1. cubic indium oxide, substitutional Ru impurity at the In site, lowest-energy configuration for each charge state: HSE06 (remark: not checked against measurements) relaxation volume (charge +1, Fermi level at the valence band top) -6.0 Å³, relaxation volume (charge +1, Fermi level at the conduction band bottom) -0.1 Å³
2. surface-fluorinated α-Al2O3(0001), 15.3 F nm⁻², reaction Al* + 3 F* + 2 SiI4(g) → Al vacancy + AlFI2(g) + 2 SiFI3(g) at a top Al atom (originally bonded to 3 O and 3 F), 1.37 nm^2 surface supercell: HSE06-D3(BJ)//r2SCAN+rVV10 (remark: r2SCAN+rVV10 missed its lab check on which materials etch) overall reaction energy per atom removed 4.26 eV
3. gaseous SF4Br, name: bromotetrafluorosulfur: r2SCAN-D4//ωB97X-D3(BJ) (remark: not checked against measurements) anion vertical detachment energy 4.38 eV
4. single Al adatom on suspended single-layer 1H-MoS2 in which one vertical S pair is replaced by O: HSE06+rVV10 on r2SCAN+rVV10 geometries (remark: not checked against measurements) barrier to pass through the sheet from where it lands 3.38 eV
5. H2S on the bare aluminum (111) surface, adsorbed without dissociation, 0.91/nm²: r2SCAN+rVV10 work function change on adsorption -0.45 eV
6. Ca and Zr co-doped wurtzite AlN (8.33% and 8.33% of cation sites, respectively), zero pressure, one Al40Ca4Zr4N48 SQS: PBEsol longitudinal sound speed along c at open circuit 9.19 km/s
7. V_Se+V_Se pair on neighbouring sites spanning the layer of free-standing 1T-ZrSe2 monolayer: r2SCAN+rVV10 (remark: a shallow level, mostly set by the cell's size; depends on the cell's size; an unsure charge correction; such values missed their lab check) transition level above valence band (+2/+1) 0.41 eV, transition level below conduction band (+2/+1) 0.43 eV, transition level relative to the vacuum level (+2/+1) -5.58 eV
8. clean W(110), reaction SiMe3Cl → SiC3H9* + Cl* (SiMe3Cl = chlorotrimethylsilane), cell footprint 1.13 nm², gas pressure set to 10 Pa: transition-state theory on optB88-vdW//r2SCAN+rVV10 (remark: r2SCAN+rVV10 missed its lab check on sticking probabilities; with estimated vibrations) log10 of the rate constant of the reaction from the adsorbed state in s⁻¹ (250 °C) 6.6
9. a single Mn adatom on bare GaN(10-10), unreacted with the surface: r2SCAN+rVV10 (remark: this method missed its lab check) binding energy against the free atom (positive if bound) 2.51 eV
10. hydroxylated monoclinic ZrO2(-111) with 4.5 bridging OH/nm², reaction O-Zr(NMe2)3* → O-Zr(NMe2)(NMeCH2)* + HNMe2 (hydrogen transfer between ligands; following O-H* + Zr(NMe2)4 → O-Zr(NMe2)3* + HNMe2; the grafted Zr is bonded to two O of the surface), periodic surface cell, 1.33 nm²: rev-vdW-DF2//r2SCAN+rVV10 (remark: not checked against measurements) activation barrier 1.52 eV, reverse barrier (from the adsorbed products) 0.57 eV, overall barrier (largest rise from any state to a later one, desorption included) 2.10 eV
11. bond scission of adsorbed CH3NH2 that gives CH3* and NH2* on the Al-terminated (110) surface of Al3Ti: RPBE//rev-vdW-DF2 (remark: not checked against measurements) reaction energy (each species adsorbed separately) -0.51 eV
12. AlN(10-10) with each topmost Al capped by one NH2 and each topmost N by one H, etch step *Al + *NH2 + HCl(g) → *Al-Cl + NH3(g) (HCl turning NH2 into NH3), supercell cross-section 0.93 nm²: r2SCAN+rVV10 zero-point correction to the reaction energy (from the separated reactants to the separated products) 0.08 eV
13. Ruddlesden-Popper Sr3Hf2O7, (001) film at +2% biaxial strain, space group Cmc21, the ideal Ruddlesden-Popper cell's axes a ≤ b: LDA (remark: the same calculation in r2SCAN+rVV10 missed its lab check; r2SCAN+rVV10 missed a lab check of how strain shifts anatase's soft mode) soft-mode frequency along a 108 cm-1, soft-mode frequency along b 108 cm-1, soft-mode frequency along c 146 cm-1, soft-mode share of the ionic permittivity along a 0.23, soft-mode share of the ionic permittivity along b 0.23, soft-mode share of the ionic permittivity along c 0.22
14. α-quartz SiO2(0001) with 9.7 geminal silanols per nm², ordered monolayer of the silanetriol C6H7F9O3Si (O-H* + R-Si(OH)3 → O-Si(OH)2R* + H2O, R = 1H,1H,2H,2H-perfluorohexyl), 3.25 molecules per nm², 2 per cell: BEEF-vdW on rev-vdW-DF2 geometries (remark: not checked against measurements; the silanes aren't cross-linked) reaction energy per molecule (from the uncoated surface and the gas, negative if favourable) -0.61 eV
15. the first intermediate in the aqueous cleavage of the Si-N bond of Si(OH)3-NHSiH3 (a cluster model of silicon nitride) by F⁻, 1 further explicit water, etchant at 1 mol/L, associative path; at this point: adduct: B3LYP-D4/C-PCM Si-N distance (bond to the leaving group) 1.739 Å, Si-F distance (new bond) 1.788 Å, angle between the new bond and the bond to the leaving group 87 degrees
16. gaseous SnMe(vinyl), name: methyl(vinyl)tin: ωB97X-D3(BJ) Hirshfeld charge on the Sn atom 0.35 e, Hirshfeld charge on the methyl ligand -0.17 e, Hirshfeld charge on the vinyl ligand -0.18 e
17. Σ = 3 [1-10] (110)//(114) asymmetrical tilt boundary in NaCl-type MgO: HSE06 (remark: from thin grains and few k-points, so it can be tenths of an eV off; the two grains' band edges are offset, which narrows the gap) calculated band gap 4.36 eV, highest occupied level relative to the bulk valence band maximum 0.60 eV, lowest empty level relative to the bulk conduction band minimum -1.27 eV
18. gas-phase reaction AlF3(CO) → AlF3 + CO: a collision-limit estimate on ωB97M-V//PBE0-D3(BJ) (remark: not checked against measurements) log10 of an upper bound on the high-pressure rate constant in s⁻¹ (200 °C) 10.6, log10 of an upper bound on the high-pressure rate constant in s⁻¹ (300 °C) 11.7, log10 of an upper bound on the high-pressure rate constant in s⁻¹ (400 °C) 12.4
19. planar-constrained hexagonal h-AlN with 16.7% of the cations replaced by Gd, zero pressure, one Al40Gd8N48 SQS: r2SCAN+rVV10 mean Bader charge of Al 2.50 e, mean Bader charge of Gd 1.87 e, mean Bader charge of N -2.40 e
20. amorphous In-Ga-Zn oxide (In:Ga:Zn = 5:1:6), In atom (bonded to 5 O; 2.86 Å from the defect) at interstitial H (charge -1; as a hydroxyl; nearest metals Zn at 2.4 Å, In at 2.6 Å, In at 2.8 Å, In at 2.9 Å and In at 3.1 Å): LAK on r2SCAN geometries (remark: such values missed their lab check, which had only other elements; a learned potential made the glass; metals trap two of the electrons, and in HSE06 such forms are almost never as stable as charge +1; includes a lasting rearrangement of the glass) quadrupole coupling C_Q of ¹¹⁵In 253 MHz
21. amorphous multicomponent oxide with In, Ga and Zn cations in a mole ratio of 4:2:3, In atom (neighbours O at 2.09, 2.11, 2.16, 2.18 and 2.20 Å; nearest metal In at 3.22 Å; 4.87 Å from the defect) at an O vacancy (charge +1; the missing O was bonded to 3 In; nearest metals In at 1.9 Å, In at 2.2 Å, In at 2.3 Å, Ga at 3.0 Å and Zn at 3.1 Å): LAK on r2SCAN geometries (remark: not checked against measurements; a learned potential made the glass; it may ionize in a larger cell; the isotropic part lacks core polarization; this form is never the stable one in HSE06) isotropic ¹¹⁵In hyperfine coupling 109 MHz, principal ¹¹⁵In hyperfine value (smallest in size) 104 MHz, principal ¹¹⁵In hyperfine value (middle in size) 105 MHz, principal ¹¹⁵In hyperfine value (largest in size) 116 MHz
22. gallium arsenide (#216), S substituting for As at an intrinsic stacking fault (ISF) on (111), charge state +1, relative to its bulk site on the lower-energy side of the polar fault: HSE06 on r2SCAN geometries (VASP) (remark: not checked against measurements; uncertain by about 0.005 eV from the potential step across the fault) site energy (0.4 Å from the fault's middle towards the anion face, in hexagonal stacking) -0.016 eV, site energy (2.9 Å from the fault's middle towards the cation face, in hexagonal stacking) -0.012 eV
23. the reaction CCHCH2CCCH2CH2CO* → CCHCHCCCH2CH2CO* + H* on Ru(0001): harmonic transition-state theory on r2SCAN+rVV10//rev-vdW-DF2 (remark: the same calculation in rev-vdW-DF2 missed its lab check on barriers) log10 of the forward rate constant in s⁻¹ (200 °C) 9.5, log10 of the forward rate constant in s⁻¹ (300 °C) 10.2, log10 of the forward rate constant in s⁻¹ (400 °C) 10.7, log10 of the backward rate constant in s⁻¹ (300 °C, per site at unit coverages) 5.8
24. surface reaction CH3C(O)CHC(CH2)O(ads) + O(ads) → CH2C(O)CHC(CH2)O(ads) + OH(ads) on Mo(321): harmonic transition-state theory on r2SCAN+rVV10//rev-vdW-DF2 (remark: the same calculation in rev-vdW-DF2 missed its lab check on barriers) log10 of the forward rate constant in s⁻¹ (200 °C, per site at unit coverages) -1.9, log10 of the forward rate constant in s⁻¹ (300 °C, per site at unit coverages) 0.7, log10 of the forward rate constant in s⁻¹ (400 °C, per site at unit coverages) 2.5, log10 of the backward rate constant in s⁻¹ (300 °C, per site at unit coverages) 4.0